According to r2SCAN meta-GGA, the (11-20) surface of Mg3ZnInAsSe4 (R3m) has a surface energy per unit area of 0.51 J/m².

At the r2SCAN meta-GGA level, In3O2 (P-3m1, no. 164) shows a heat of formation of -1.19 eV/atom.

At the r2SCAN meta-GGA level, TiPd3O8 (Pm, no. 6) shows an atomic volume of 11.6 Å³ per atom.

At the r2SCAN meta-GGA level, Au3GdO6 (R-3, no. 148) shows a calculated Eg of 1.57 eV.